Computed values

crystal, case, method, remark, result
rutile TiO2 with 2 Ga for Ti and 1 O vacancy in 8 formula units, "lowest arrangement found, (001) film at +2% biaxial strain, space group P1, the ideal rutile cell's axes a ≤ b", LDA, not checked against measurements; undoped rutile TiO2 comes out much too soft; includes local shifts around the defects, site-averaged Ti polar displacement δa 0.057 Å; average polar displacement of Ti along b 0.046 Å; polar displacement parallel to c averaged over titanium sites 0.073 Å
"(Mg, Sb) co-doped rutile TiO2 with 1 Mg and 2 Sb on Ti sites in 8 formula units", "lowest-energy ordering found, stress-free Imm2 structure, ideal rutile setting with a ≤ b", LDA, not checked against measurements; undoped rutile TiO2 comes out much too soft; includes local shifts around the defects, site-averaged Ti polar displacement δa 0.000 Å; average polar displacement of Ti along b 0.000 Å; polar displacement parallel to c averaged over titanium sites 0.035 Å
rutile-phase TiO2 containing 2 Al in place of Ti and 1 vacant O site per 16 formula units, "most stable configuration found, (101)-oriented film pseudomorphic on MoO2, P1 symmetry, axes of the ideal rutile cell", LDA, not checked against measurements; the rutile cell can't hold a distortion that may lower it; for one orientation of the dopants; undoped rutile TiO2 comes out much too soft; includes local shifts around the defects, site-averaged Ti polar displacement δa 0.003 Å; average polar displacement of Ti along b 0.017 Å; polar displacement parallel to c averaged over titanium sites 0.048 Å
SrTiO3 with the perovskite structure, "(111) film clamped to the lattice of BaSnO3, space group Cc, pseudocubic axes a ≤ b ≤ c", r²SCAN+rVV10, not checked against measurements; omits the quantum motion that keeps real SrTiO3 non-polar, site-averaged Ti polar displacement δa 0.171 Å; average polar displacement of Ti along b 0.139 Å; polar displacement parallel to c averaged over titanium sites 0.138 Å
anatase TiO2 with 2 In for Ti and 2 interstitial H in 8 formula units, "lowest arrangement found, stress-free, space group P1, the ideal anatase cell's axes a ≤ b", LDA, not checked against measurements; includes local shifts around the defects, site-averaged Ti polar displacement δa 0.014 Å; average polar displacement of Ti along b 0.035 Å; polar displacement parallel to c averaged over titanium sites 0.040 Å; ionic polarization P_ion (nominal charges) 3.3 μC/cm2
Ba-alloyed SrTiO3 perovskite with 1 Ba on the Sr sublattice per 4 formula units, "epitaxial (001) film, -1% in-plane biaxial strain, P4mm symmetry, axes apc ≤ bpc", PBEsol, not checked against measurements; for one orientation of the dopants; its symmetry isn't settled; omits the quantum motion that keeps real SrTiO3 non-polar; includes local shifts around the defects, site-averaged Ti polar displacement δa 0.000 Å; average polar displacement of Ti along b 0.000 Å; polar displacement parallel to c averaged over titanium sites 0.122 Å
tin-alloyed rutile TiO2 containing 1 Sn in place of Ti per 8 formula units, "(110) film at +2% biaxial strain, space group Cm, the ideal rutile cell's axes a ≤ b", PBEsol, not checked against measurements; undoped rutile TiO2 comes out much too soft; includes local shifts around the defects, site-averaged Ti polar displacement δa 0.032 Å; average polar displacement of Ti along b 0.032 Å; polar displacement parallel to c averaged over titanium sites 0.047 Å
perovskite CaTiO3 with 1 Mg for Ti and 2 Ta for Ti in 8 formula units, "lowest arrangement found, stress-free, space group P1, pseudocubic axes a ≤ b ≤ c", PBEsol, not checked against measurements; includes local shifts around the defects, site-averaged Ti polar displacement δa 0.024 Å; average polar displacement of Ti along b 0.011 Å; polar displacement parallel to c averaged over titanium sites 0.047 Å
rutile-phase TiO2 containing 2 Al in place of Ti and 1 vacant O site per 8 formula units, "lowest-energy configuration found, (100) film under +2% biaxial strain, space group P1, ideal rutile axes", r²SCAN+rVV10, not checked against measurements; undoped rutile TiO2 comes out much too soft; includes local shifts around the defects, site-averaged Ti polar displacement δa 0.040 Å; average polar displacement of Ti along b 0.045 Å; polar displacement parallel to c averaged over titanium sites 0.058 Å; ionic polarization P_ion (nominal charges) 14.4 μC/cm2
anatase TiO2 co-doped with 1 Sc and 1 P on Ti sites per 8 formula units, "most stable configuration found, fully relaxed cell, Cm symmetry, parent anatase axes a ≤ b", r²SCAN+rVV10, not checked against measurements; includes local shifts around the defects, site-averaged Ti polar displacement δa 0.000 Å; average polar displacement of Ti along b 0.029 Å; polar displacement parallel to c averaged over titanium sites 0.019 Å; ionic polarization P_ion (nominal charges) 13.3 μC/cm2
Ca-alloyed BaTiO3 perovskite with 7 Ca on the Ba sublattice per 8 formula units, "unstressed Pm structure, one quasi-random configuration, a ≤ b ≤ c in pseudocubic notation", PBEsol, not checked against measurements; includes local shifts around the defects, site-averaged Ti polar displacement δa 0.000 Å; average polar displacement of Ti along b 0.133 Å; polar displacement parallel to c averaged over titanium sites 0.114 Å
anatase TiO2 co-doped with 1 Zn and 2 Sb on Ti sites per 8 formula units, "most stable of the configurations tested, unstressed, P2 space group, axes in the ideal anatase setting with a ≤ b", r²SCAN+rVV10, not checked against measurements; includes local shifts around the defects, site-averaged Ti polar displacement δa 0.012 Å; average polar displacement of Ti along b 0.012 Å; polar displacement parallel to c averaged over titanium sites 0.000 Å; ionic polarization P_ion (nominal charges) 1.8 μC/cm2
rutile TiO2 with 2 Ga for Ti and 1 O vacancy in 8 formula units, "lowest arrangement found, (110) film clamped to the lattice of RuO2, space group P1, the ideal rutile cell's axes a ≤ b", LDA, not checked against measurements; for one orientation of the dopants; undoped rutile TiO2 comes out much too soft; includes local shifts around the defects, site-averaged Ti polar displacement δa 0.101 Å; average polar displacement of Ti along b 0.064 Å; polar displacement parallel to c averaged over titanium sites 0.080 Å
perovskite SrTiO3/CaZrO3 (111) superlattice, "2 and 2 cation planes in turn, stress-free, space group R3, pseudocubic axes a ≤ b ≤ c", PBEsol, not checked against measurements; omits the quantum motion that keeps real SrTiO3 non-polar, site-averaged Ti polar displacement δa 0.104 Å; average polar displacement of Ti along b 0.104 Å; polar displacement parallel to c averaged over titanium sites 0.104 Å
rutile TiO2/SnO2 (100) superlattice, "cation planes per layer: 1/3, stress: 0, space group: P2, axes: ideal rutile", r²SCAN+rVV10, not checked against measurements; undoped rutile TiO2 comes out much too soft, site-averaged Ti polar displacement δa 0.000 Å; average polar displacement of Ti along b 0.000 Å; polar displacement parallel to c averaged over titanium sites 0.178 Å; ionic polarization P_ion (nominal charges) 8.3 μC/cm2
Ca-alloyed SrTiO3 perovskite with 4 Ca on the Sr sublattice per 8 formula units, "(110) layer, ε_biaxial = 0%, one quasi-random configuration, SG Pm, pseudocubic setting with a ≤ b", LDA, not checked against measurements; the perovskite cell's tilts and polarity may come from its cation order; for one orientation of the dopants; omits the quantum motion that keeps real SrTiO3 non-polar; includes local shifts around the defects, site-averaged Ti polar displacement δa 0.003 Å; average polar displacement of Ti along b 0.133 Å; polar displacement parallel to c averaged over titanium sites 0.000 Å
perovskite SrTiO3 with 1 Y and 1 Ta both substituting for Ti per 4 formula units, "minimum-energy configuration among those sampled, fully optimized, P1 symmetry, a ≤ b ≤ c in pseudocubic notation", PBEsol, not checked against measurements; omits the quantum motion that keeps real SrTiO3 non-polar; includes local shifts around the defects, site-averaged Ti polar displacement δa 0.046 Å; average polar displacement of Ti along b 0.136 Å; polar displacement parallel to c averaged over titanium sites 0.149 Å
rutile TiO2 with 1 Ca for Ti and 1 O vacancy in 16 formula units, "lowest arrangement found, stress-free, space group Fmm2, the ideal rutile cell's axes a ≤ b", r²SCAN+rVV10, not checked against measurements; the rutile cell can't hold a distortion that may lower it; undoped rutile TiO2 comes out much too soft; includes local shifts around the defects, site-averaged Ti polar displacement δa 0.044 Å; average polar displacement of Ti along b 0.044 Å; polar displacement parallel to c averaged over titanium sites 0.000 Å; ionic polarization P_ion (nominal charges) 12.6 μC/cm2
rutile TiO2 supercell of 16 formula units with 3 Ti replaced by Sc and another 1 Sc added interstitially, "energetically most favorable arrangement found, stress-free (P1), referred to the ideal rutile cell with a ≤ b", PBEsol, not checked against measurements; the rutile cell can't hold a distortion that may lower it; undoped rutile TiO2 comes out much too soft; includes local shifts around the defects, site-averaged Ti polar displacement δa 0.012 Å; average polar displacement of Ti along b 0.008 Å; polar displacement parallel to c averaged over titanium sites 0.025 Å; ionic polarization P_ion (nominal charges) 3.4 μC/cm2
anatase-phase TiO2 with 1 Ti replaced by Al and 1 O replaced by Cl in a cell of 16 formula units, "most stable of the configurations tested, unstressed, P1 space group, axes in the ideal anatase setting with a ≤ b", r²SCAN+rVV10, not checked against measurements; includes local shifts around the defects, site-averaged Ti polar displacement δa 0.026 Å; average polar displacement of Ti along b 0.010 Å; polar displacement parallel to c averaged over titanium sites 0.026 Å
rutile TiO2/SnO2 (001) superlattice, "Amm2 phase at zero stress, repeating sequence of 3 and 3 cation layers, undistorted rutile axes chosen with a ≤ b", r²SCAN+rVV10, not checked against measurements; undoped rutile TiO2 comes out much too soft, site-averaged Ti polar displacement δa 0.066 Å; average polar displacement of Ti along b 0.066 Å; polar displacement parallel to c averaged over titanium sites 0.000 Å
rutile-structured TiO2, "(110) film clamped to the lattice of SnO2, space group Ima2, the ideal rutile cell's axes a ≤ b", r²SCAN+rVV10, not checked against measurements; undoped rutile TiO2 comes out much too soft, site-averaged Ti polar displacement δa 0.000 Å; average polar displacement of Ti along b 0.000 Å; polar displacement parallel to c averaged over titanium sites 0.272 Å
perovskite (CaTiO3)_8 cell with 1 O missing and Al occupying 2 of the Ti positions, "minimum-energy configuration among those sampled, fully optimized, P1 symmetry, a ≤ b ≤ c in pseudocubic notation", r²SCAN+rVV10, not checked against measurements; includes local shifts around the defects, site-averaged Ti polar displacement δa 0.019 Å; average polar displacement of Ti along b 0.004 Å; polar displacement parallel to c averaged over titanium sites 0.010 Å
Zr-alloyed SrTiO3 perovskite with 1 Zr on the Ti sublattice per 4 formula units, "P1 phase under (111) epitaxial strain of +2%, referred to pseudocubic axes a ≤ b ≤ c", PBEsol, not checked against measurements; for one orientation of the dopants; omits the quantum motion that keeps real SrTiO3 non-polar; includes local shifts around the defects, site-averaged Ti polar displacement δa 0.076 Å; average polar displacement of Ti along b 0.075 Å; polar displacement parallel to c averaged over titanium sites 0.104 Å
"TiO2:La,Li (rutile, 2 La_Ti + 2 Li_i in 8 f.u.)", "lowest arrangement found, stress-free, space group Ima2, the ideal rutile cell's axes a ≤ b", r²SCAN+rVV10, not checked against measurements; undoped rutile TiO2 comes out much too soft; includes local shifts around the defects, site-averaged Ti polar displacement δa 0.000 Å; average polar displacement of Ti along b 0.000 Å; polar displacement parallel to c averaged over titanium sites 0.258 Å
Ba-alloyed SrTiO3 perovskite with 4 Ba on the Sr sublattice per 8 formula units, "one quasi-random cell, (110) film at +2% biaxial strain, space group Cc, pseudocubic axes a ≤ b", PBEsol, not checked against measurements; for one orientation of the dopants; omits the quantum motion that keeps real SrTiO3 non-polar; includes local shifts around the defects, site-averaged Ti polar displacement δa 0.093 Å; average polar displacement of Ti along b 0.093 Å; polar displacement parallel to c averaged over titanium sites 0.139 Å
perovskite (BaTiO3)_8 cell with 1 O missing and Al occupying 2 of the Ti positions, "minimum-energy configuration among those sampled, fully optimized, P4mm symmetry, a ≤ b ≤ c in pseudocubic notation", PBEsol, not checked against measurements; includes local shifts around the defects, site-averaged Ti polar displacement δa 0.000 Å; average polar displacement of Ti along b 0.000 Å; polar displacement parallel to c averaged over titanium sites 0.144 Å
anatase-phase TiO2 with 1 Ti replaced by P and 1 O replaced by N in a cell of 8 formula units, "most stable of the configurations tested, unstressed, P1 space group, axes in the ideal anatase setting with a ≤ b", PBEsol, not checked against measurements; includes local shifts around the defects, site-averaged Ti polar displacement δa 0.068 Å; average polar displacement of Ti along b 0.011 Å; polar displacement parallel to c averaged over titanium sites 0.044 Å
perovskite (SrTiO3)_8 cell with 1 O missing and Ca occupying 1 of the Ti positions, "minimum-energy configuration among those sampled, fully optimized, P1 symmetry, a ≤ b ≤ c in pseudocubic notation", PBEsol, not checked against measurements; omits the quantum motion that keeps real SrTiO3 non-polar; includes local shifts around the defects, site-averaged Ti polar displacement δa 0.034 Å; average polar displacement of Ti along b 0.065 Å; polar displacement parallel to c averaged over titanium sites 0.067 Å
silicon-alloyed rutile TiO2 containing 1 Si in place of Ti per 8 formula units, "(110) film coherently strained to RuO2, space group P1, ideal rutile axes with a ≤ b", r²SCAN+rVV10, not checked against measurements; for one orientation of the dopants; undoped rutile TiO2 comes out much too soft; includes local shifts around the defects, site-averaged Ti polar displacement δa 0.010 Å; average polar displacement of Ti along b 0.007 Å; polar displacement parallel to c averaged over titanium sites 0.067 Å
anatase-phase TiO2 with 2 Ti replaced by P and 2 O replaced by N in a cell of 8 formula units, "most stable of the configurations tested, unstressed, P21 space group, axes in the ideal anatase setting with a ≤ b", LDA, not checked against measurements; includes local shifts around the defects, site-averaged Ti polar displacement δa 0.016 Å; average polar displacement of Ti along b 0.016 Å; polar displacement parallel to c averaged over titanium sites 0.000 Å; ionic polarization P_ion (nominal charges) 23.1 μC/cm2
Hf-alloyed SrTiO3 perovskite with 1 Hf on the Ti sublattice per 4 formula units, "coherent epitaxial (001) film on LaNiO3 substrate, space group P4, axes apc ≤ bpc", LDA, not checked against measurements; for one orientation of the dopants; omits the quantum motion that keeps real SrTiO3 non-polar; includes local shifts around the defects, site-averaged Ti polar displacement δa 0.000 Å; average polar displacement of Ti along b 0.000 Å; polar displacement parallel to c averaged over titanium sites 0.119 Å